compound & symmetry & method & remark & result \\
\hline
Ag1 Al3 Ni2 & P3m1, No. 156 & MACE-MPA-0 (machine-learned potential) & without LO-TO splitting & highest Γ-point phonon frequency 307 cm⁻¹ \\
Cd1 Mg3 Na1 P3 & Pmm2, No. 25 & PBEsol & doubtful & direction-averaged optical dielectric constant 8.734; zero-frequency electronic refractive index (directional average) 2.955 \\